Computed values

Q: What does PBEsol give for ScRh2PtB (P4/mmm)?
A: The B$_{0}$ is 218 GPa.

Q: What does PBEsol give for rhombohedral Cd$_{2}$Pb$_{2}$S$_{3}$Se (R$\bar{3}$m)?
A: The B$_{0}$ is 68 GPa.

Task: estimate the PET-OMat-S (machine-learned potential) result for tetragonal Al$_{2}$Cu$_{2}$IrMo$_{2}$Ni (P$\bar{4}$m2) (remark: doubtful: it relaxed to a cell whose proportions differ from the given one's by over 8%).
Answer: B$_{0}$ 185 GPa

Q: What does PBEsol give for tetragonal As$_{2}$LaRhRu (I$\bar{4}$m2)?
A: The B$_{0}$ is 113 GPa.

Task: estimate the MACE-MPA-0 (machine-learned potential) result for tetragonal CHf$_{3}$N$_{2}$V (I4mm).
Answer: B$_{0}$ 218 GPa

Task: estimate the PET-OMAD-S (machine-learned potential) result for trigonal Si$_{5}$Sn (P3m1).
Answer: B$_{0}$ 76 GPa

Task: estimate the HSE06 result for cubic AgAlCuSc (F$\bar{4}$3m).
Answer: B$_{0}$ 102 GPa

Q: What does MACE-MPA-0 (machine-learned potential) give for trigonal C$_{6}$Nb$_{3}$Ta$_{2}$Ti (P3m1)?
A: The B$_{0}$ is 332 GPa.

Q: What does PET-MAD-S 1.6 (machine-learned potential) give for tetragonal Hf$_{2}$RhZr (P4/mmm)?
A: The B$_{0}$ is 105 GPa.

Q: What does optB88-vdW give for orthorhombic Pb$_{3}$Si$_{5}$ (Pmm2)?
A: The B$_{0}$ is 46 GPa.

Q: What does MACE-MPA-0 (machine-learned potential) give for cubic Ba$_{6}$In$_{2}$NO (Fm$\bar{3}$m)?
A: The B$_{0}$ is 31 GPa.

Task: estimate the SevenNet-l3i5 (machine-learned potential) result for Ta4AuIn3 (P4/mmm).
Answer: B$_{0}$ 158 GPa